DFT results

Compound; Space group; Theory; Volume [Å³/atom]
Ba₂IrAu; R3m; PBEsol; 36.7